Computed values

At the r2SCAN+rVV10 level, a Hf atom (bonded to 4 Cl, and to 3 O of the surface) of intact adsorbed HfCl4 on hydroxylated α-Al2O3(1-102), with 4.1 terminal OH and 4.1 bridging OH per nm² (coverage 0.82 per nm²) (remark: a bond of the surface opens) shows a minimum Hf–Cl bond length of 2.41 Å, a distance from Hf to its farthest bonded Cl neighbor of 2.61 Å, a shortest Hf–O_surf bond distance of 2.18 Å, a maximum Hf–O bond distance to the substrate of 2.21 Å and a height along the surface normal, measured from the adsorbate-free slab's topmost heavy atom of 0.5 Å.